First-principles data

optB88-vdW//rev-vdW-DF2 gives MoO(NH)Cl* → MoOCl* + NH* on the Mo/N-terminated β-Mo$_{2}$N(001) surface (remark: this method puts whole depositions too far uphill) a surface reaction energy ΔE, each adsorbate in its own cell of -0.43 eV.

r2SCAN+rVV10//rev-vdW-DF2 gives the bond scission of adsorbed SiCH3 that gives CH3* and Si* on nickel (111) (remark: not checked against measurements) a surface reaction energy ΔE, each adsorbate in its own cell of 0.60 eV.

rev-vdW-DF2 gives adsorbed RuCl4 + adsorbed H → adsorbed RuCl3 + adsorbed HCl on Al-terminated RuAl(100) (remark: this method puts whole depositions too far uphill; a bond is so stretched that an adsorbate may be little more than its pieces) a surface reaction energy ΔE, each adsorbate in its own cell of 1.61 eV.

r2SCAN+rVV10 predicts that the reaction Si-O + HF → Si-F + H-O of one molecule with one Si-O bond in amorphous organosilicate dielectric (SiCOH) containing one -CH3 group per silicon atom (simulated as Si$_{22}$C$_{22}$O$_{33}$H$_{66}$) (at one 1.63 Å bond picked for a low product, with the attacked Si bonded to 3 O and 1 C, and the leaving O to 2 Si at an angle of 135° to the bond) (remark: this method missed its lab check on reaction energies; the glass is a bond-switching model) has a reaction energy relative to the gas-phase molecule and the pristine glass (negative = exothermic) of -0.82 eV.

HSE06-D3(BJ)//r2SCAN+rVV10 predicts that the reaction O-H* + (O)2Hf(NEtMe)2* → (O)3Hf(NEtMe)* + HNEtMe (later ligand exchange; following O-H* + Hf(NEtMe)4 → O-Hf(NEtMe)3* + HNEtMe and then O-H* + O-Hf(NEtMe)3* → (O)2Hf(NEtMe)2* + HNEtMe; the grafted Hf is bonded to two O of the surface) on OH-covered a-SiO$_{2}$ with 4.1 OH nm⁻² (1.45 nm² cell) (remark: not checked against measurements; may be largely strain; one patch of a glass that a learned potential made) has an energy change of reaction, final state = separated products of 0.38 eV, a ΔE$_{rxn}$ (adsorbed products, before desorption) of -0.68 eV and an energy required to desorb the gaseous product of 1.06 eV.

r2SCAN+rVV10 gives the reaction Mo(PhEt)2 → C16H19Mo* + H* (by C-H scission; Mo(PhEt)2 = bis(ethylbenzene)molybdenum) at a full inhibitor layer of butanal (bound by butanal → C4H7O* + ½ H2; 5.9 per nm²) on bare molybdenum(110) (1.54 nm² cell) (remark: not checked against measurements) a reaction energy before product desorption, relative to the separated reactants of 1.60 eV.

r2SCAN+rVV10 gives the reaction Si-H + NH3 → Si-NH2 + H2 of one molecule with one Si-H bond in hydrogenated a-SiCN containing 21 atom % H (Si$_{46}$N$_{32}$C$_{26}$H$_{28}$ supercell) (at one 1.47 Å bond picked as typical, with the attacked Si bonded to 1 H, 2 N and 1 C, and the leaving H to 1 Si) (remark: this method missed its lab check on reaction energies; the glass is a bond-switching model; this glass's gap and easiest reactions may be those of defects) a ΔE$_{rxn}$ (vs. free molecule + empty glass, by-product removed to the gas phase, negative = favourable) of 0.07 eV.

RPBE//rev-vdW-DF2 predicts that the fragmentation of surface-bound CH$_{3}$CH into surface-bound CH$_{3}$ and CH on the Si-terminated (021) plane of C49-type TiSi$_{2}$ (a shortest, b longest) (remark: not checked against measurements) has a surface reaction energy ΔE, each adsorbate in its own cell of -0.72 eV.

RPBE//rev-vdW-DF2 predicts that the dissociation of adsorbed CHC into adsorbed C2 and H on the Al/Sc-terminated Al$_{3}$Sc(111) surface (remark: not checked against measurements; the surface itself rearranges) has a surface reaction energy ΔE, each adsorbate in its own cell of -0.07 eV.

rev-vdW-DF2//r2SCAN+rVV10 predicts that the reaction O-H* + Sn(NMe2)4 → O-Sn(NMe2)3* + HNMe2 (first ligand exchange) on hydroxylated rutile SnO2(110), with 4.7 terminal OH and 4.7 bridging OH per nm² (1.29 nm² cell) (remark: not checked against measurements; charge probably enters the slab's conduction band, so it's sensitive to the k-mesh and method; sensitive to the slab's thickness) has an overall reaction energy at the best site found, separated reactants to separated products of -1.05 eV.

r2SCAN+rVV10//rev-vdW-DF2 gives the reaction AlH3Cl* → AlH2Cl* + H* on Al/Rh-terminated RhAl(110) (remark: this method puts whole depositions too far uphill) a surface reaction energy ΔE, each adsorbate in its own cell of -0.59 eV.

optB88-vdW//rev-vdW-DF2 gives the reaction Ru(chd)(CO)3* → Ru(chd)(CO)2* + CO* on Ru/Si-terminated CsCl-type RuSi(110) (chd: 1,3-cyclohexadiene) (remark: this method puts whole depositions too far uphill) a surface reaction energy ΔE, each adsorbate in its own cell of -2.24 eV.